crystal  symmetry  case  method  remark  result
wurtzite-type CoO(0001) surface with a bridging OH coverage of 5.7 nm⁻² (model of the native oxide of Co)  -  MoCl5 adsorbed on a full inhibitor layer of acetic acid (bound by AcOH + OH* → C2H3O2* + H2O; 5.7 per nm²), less one molecule per cell,, 1.40 nm² supercell  HSE06-D3(BJ)//r²SCAN+rVV10  not checked against measurements; it binds more strongly between the inhibitors  adsorption energy for molecular (undissociated) adsorption, negative if favourable -0.78 eV
SiO(a) → O(a) + Si(a) dissociation step on the Al/Sc-terminated Al3Sc(111) facet  -  -  harmonic transition-state theory on RPBE//rev-vdW-DF2  -  log10 of the forward rate constant in s⁻¹ at 200 °C 10.8; log10 of the forward rate constant in s⁻¹ at 300 °C 11.1; log10 of the forward rate constant in s⁻¹ at 400 °C 11.3; log10 of the reverse reaction rate per site in s⁻¹ at unit coverages and 300 °C 0.5; log₁₀ of the surface reaction probability per collision from the gas phase at 300 °C 0.0
MoSi2 (molybdenum disilicide)  I4/mmm, #139  vacancy-assisted copper migration, on the Si sublattice, in a pair with one Si vacancy  RPBE on r²SCAN geometries  the same calculation in r2SCAN missed its lab check; may not be converged with the cell's size; a lower, disordered structure isn't counted  Q at fixed vacancy concentration 0.89 eV
hydrogen interstitial defect in amorphous In-Ga-Zn oxide of metal composition In:Ga:Zn = 1:1:4  -  156-atom supercell, sample 3  DFT (r2SCAN)  a learned potential made the glass; not checked against measurements; the RPA puts such levels lower in energy; the trap may ionise in a larger cell  thermodynamic (+1/-1) level measured downwards from the conduction band minimum, with the site optimized separately for each charge state -0.93 eV
LiF(100) facet  -  reaction Li* + F* + SiH4(g) → Li vacancy + LiH(g) + SiH3F(g) at a top Li atom (originally bonded to 5 F), 1.18 nm² surface cell  RPBE//r²SCAN+rVV10  r2SCAN+rVV10 missed its lab check on which materials etch  ΔE_overall per atom removed 4.35 eV
perovskite SrTiO3  -  (111) film at +3% biaxial strain, space group Cc, pseudocubic axes a ≤ b ≤ c, single domain at 0 K and fixed strain  r²SCAN+rVV10 with PBEsol's Born charges and ε∞  this method missed its lab check; the cell is polar, so this may be a frozen ferroelectric's response; omits the quantum motion that keeps real SrTiO3 non-polar  secant permittivity along the film normal between ±1 MV/cm 64.9; P_ind normal to the film (E = 1 MV/cm, stiffer sense) 5.47 μC/cm²; dielectric energy storage density under 1 MV/cm perpendicular to the film for the stiffer field sign 2.73 J/cm³
4H-silicon carbide  -  Li(Si) defect, at the 2a Wyckoff position with 4 C nearest neighbours, average distance 1.88 Å  hybrid DFT (HSE06)  a charge may not be stable; the host's gap may be too narrow  (+1/0) CTL above the VBM 0.25 eV; (+1/0) CTL below the CBM 2.89 eV; (0/−1) CTL above the VBM 1.11 eV; (0/−1) CTL below the CBM 2.03 eV; (−1/−2) CTL above the VBM 1.50 eV; (−1/−2) CTL below the CBM 1.64 eV
amorphous indium gallium zinc oxide with an atomic ratio of In:Ga:Zn = 1:3:6  -  O atom (of a hydroxyl; neighbours Ga at 2.01 Å (which has 4 O), Zn at 2.07 Å (4 O), In at 2.27 Å (5 O); H at 1.013 Å; 1.01 Å from the defect) at interstitial H (charge +1; as a hydroxyl; nearest metals Ga at 2.4 Å, In at 2.6 Å, In at 2.6 Å, Zn at 2.7 Å and Zn at 2.9 Å)  r²SCAN with a full core hole  such values missed their lab check; a learned potential made the glass  E_onset(with defect) − E_onset(without defect) for the same atom's O K-edge absorption 1.96 eV; E_centroid(with defect) − E_centroid(without defect) for the same atom's O K-edge absorption 0.91 eV
attack of HF2⁻ in water that breaks the Si-Si dimer bond (SiF-Si) of a nine-atom Si(100) cage capped with H (a silicon cluster model)  -  3 added explicit waters, c(etchant) = 1 mol/L, along the associative path  PBE0-D3(BJ)/SMD//B3LYP-D4  this method missed its lab check; the change with temperature is unreliable  decadic logarithm of the Eyring–Polanyi rate per bond in s⁻¹ at 80 °C with etchant at 1 mol dm⁻³ 1.3
gaseous TaO(OMe)2⁻  -  singlet, anion of: dimethoxooxotantalum  ωB97X-D3(BJ)  -  zero-point energy 2.308 eV
a single Mo adatom on Mo(110) under 1.5% of biaxial compression  -  -  DFT-PBEsol  the same calculation in r2SCAN+rVV10 missed its lab check on metal adatoms  adatom adsorption energy E_ads (gas-phase atom as zero, negative if bound) -5.850 eV
amorphous Al2O3 surface bearing 7.2 OH groups per nm²  -  reaction O-H* + MoO2Cl2 → O-MoO2Cl* + HCl at a full inhibitor layer of ethanethiol (bound by EtSH + OH* → C2H5S* + H2O; 4.5 per nm²), less one molecule per cell,, at a gas pressure of 10 Pa, in a 1.11 nm² simulation cell  transition-state theory on ωB97M-V//r²SCAN+rVV10  not checked against measurements; one patch of a glass that a learned potential made; the slab has a lower form; with estimated vibrations  log10 of net reaction events per site per second at 250 °C, disregarding competing reactions 3.4; log10 of net reaction events per site per second at 400 °C, disregarding competing reactions 2.4; log10 of net reaction events per site per second at 550 °C, disregarding competing reactions 1.8
H-covered Ni(100) at a coverage of 8.3 H atoms/nm², starting from the clean surface  -  0.96 nm² surface cell  r²SCAN+rVV10  this method missed its lab check on level shifts  work function 5.08 eV; work function change relative to the unmodified surface 0.03 eV
reaction Al(N(CH3)2)2(Cp)* → Al(N(CH3)2)2* + (Cp)* on Al-terminated Al3Ta(110)  -  -  optB88-vdW//rev-vdW-DF2  this method puts whole depositions too far uphill  ΔE_rxn (species adsorbed separately) 0.12 eV
NiAl (nickel monoaluminide)  Pm-3m, #221  vacancy-assisted iron migration, on the Ni sublattice, in a pair with one Ni vacancy  DFT (r2SCAN)  not checked against measurements; an upper bound; activation energies built on it missed their lab check  barrier to long-range 3D migration 2.85 eV; highest transition-state energy among the impurity hops, referenced to the ground-state impurity–vacancy complex 2.67 eV
H-terminated Si(100)-(2×1) (one H per dimer atom)  -  etch step (*Si)2(*SiH)SiF + HF(g) → (*Si)(*SiH)SiF2 + *SiH (HF breaking the Si-Si back bond; biaxially strained by -2%), 1.14 nm² surface cell  r²SCAN+rVV10  -  Δμ_z per cell (TS − initial surface, z pointing out of the surface) -0.09 e Å; Hirshfeld (stockholder) charge of the reacting fluorine atom in the activated complex -0.13 e; Hirshfeld (stockholder) charge of the reacting hydrogen atom in the activated complex 0.05 e; μ_⊥(products adsorbed) − μ_⊥(initial surface) per cell, positive toward the vacuum -0.10 e Å